DFT results

Task: estimate the r2SCAN+rVV10 result for N₂O adsorbed on bare rutile-phase TiO₂(110) (not dissociated, surface concentration 0.87E14 cm-2).
Answer: Bader charge on the adsorbate (net, positive for electron loss) 0.02 e and adsorption-induced vacuum level shift -0.29 eV

Q: What does rev-vdW-DF2 give for the adsorbate cyclo[CH₂CH₂CH₂CH₂CH] on a CoSi(100) slab with Co and Si both in the terminating layer?
A: The Bader charge on the adsorbate (net) is -0.56 e, the ΔΦ upon adsorption (1 adsorbate per 1.17 nm²) is -0.51 eV and the highest-frequency harmonic mode of the adsorbate is 2994 cm^-1.

Q: What does rev-vdW-DF2 give for SiH2F adsorbed on Ni-terminated δ-Ni2Si(100) (axes b < a < c)?
A: The Bader charge on the adsorbate (net) is 0.11 e, the ΔΦ upon adsorption (1 adsorbate per 1.05 nm²) is 0.17 eV and the highest-frequency harmonic mode of the adsorbate is 1530 cm^-1.

Task: estimate the r2SCAN+rVV10 result for SiH2I2 adsorbed on bare Si0.5Ge0.5(100), with buckled dimers (p(2×2)) (coverage 0.82 per nm², intact) (remark: one random arrangement of the alloy; at best metastable, as a reacted form is lower in r2SCAN+rVV10).
Answer: Bader charge on the adsorbate (net, positive for electron loss) 0.09 e and adsorption-induced vacuum level shift -0.52 eV

Task: estimate the r2SCAN+rVV10 result for H₂ on the Si(100)-(2×1):Cl surface, one Cl on every dimer atom (not dissociated, surface concentration 0.85E14 cm-2).
Answer: Bader charge on the adsorbate (net, positive for electron loss) 0.00 e and adsorption-induced vacuum level shift -0.01 eV

Task: estimate the rev-vdW-DF2 result for SiHCH₂CHCH₂ adsorbed on Si-terminated IrSi(011) (axes b < a < c).
Answer: Bader charge on the adsorbate (net) 0.09 e, ΔΦ upon adsorption (1 adsorbate per 1.57 nm²) -0.33 eV and highest-frequency harmonic mode of the adsorbate 3007 cm^-1

Task: estimate the r2SCAN+rVV10 result for C₂H₂ on the bare cobalt (0001) surface (not dissociated, surface concentration 1.19E14 cm-2) (remark: some Bader basins are ill defined).
Answer: Bader charge on the adsorbate (net, positive for electron loss) -0.83 e

Q: What does rev-vdW-DF2 give for atomically adsorbed hydrogen on CO-covered CoSi₂(111) (Si-terminated, initial CO coverage 3.6/nm²) (surface cell area 1.12 nm²)?
A: The Bader charge on the adsorbate (net) is -0.60 e, the work function change upon adsorption, ΔΦ is 0.05 eV and the highest-frequency harmonic mode of the adsorbate is 2034 cm^-1.

Task: estimate the rev-vdW-DF2 result for SiBr₃ on the (110) surface of tungsten (remark: some starts fell apart, so it may be short-lived).
Answer: Bader charge on the adsorbate (net) -0.52 e, ΔΦ upon adsorption (1 adsorbate per 1.14 nm²) -0.03 eV and highest-frequency harmonic mode of the adsorbate 420 cm^-1

Task: estimate the rev-vdW-DF2 result for MoO on the (110) surface of molybdenum.
Answer: Bader charge on the adsorbate (net) -0.90 e, ΔΦ upon adsorption (1 adsorbate per 1.12 nm²) -0.36 eV and highest-frequency harmonic mode of the adsorbate 441 cm^-1

Q: What does rev-vdW-DF2 give for SiCl₃ adsorbed on the Si-terminated C54-TiSi₂(111) surface precovered with 8.8 Si atoms/nm² (surface cell area 1.36 nm²)?
A: The Bader charge on the adsorbate (net) is -0.14 e, the work function change upon adsorption, ΔΦ is 0.10 eV and the highest-frequency harmonic mode of the adsorbate is 551 cm^-1.

Q: What does rev-vdW-DF2 give for SiClCH₃ on Si-terminated TaSi₂(101̄2)?
A: The Bader charge on the adsorbate (net) is -0.06 e, the ΔΦ upon adsorption (1 adsorbate per 1.53 nm²) is -0.07 eV and the highest-frequency harmonic mode of the adsorbate is 3029 cm^-1.